Computed values

Task: estimate the hybrid DFT (HSE06) result for LaSeO3Cl (P21/m, monoclinic).
Answer: volume 24 Å3/atom